Computed values

With HSE06, with the vacuum from r²SCAN+rVV10, we obtain for the (001) surface plane of Nb2O13Se2Te (#5) an electron affinity by HSE06 at the most stable face of 6.88 eV.